First-principles data

1. Mo(110), with half a layer of O in threefold hollows (2×1), surface Mo atom (bonded to O and 10 Mo, and to N of the adsorbate; 1.1 Å below the adsorbate-free surface's top heavy atom; one of 2 alike) beside reacted HfCp(NMe2)3 (split into C9H17HfN2 (on Mo and O) and C2H6N (on Mo)), coverage 0.89 per nm²: PBEsol ΔSCF on r2SCAN+rVV10 geometries (remark: its lab check passed, but had no case like this; other products may be lower) core-level Mo 3d5/2 binding energy (from the Fermi level, calibrated to one measured line) 228.13 eV, core-level Mo 3d5/2 binding-energy shift (relative to the substrate's own line) 0.24 eV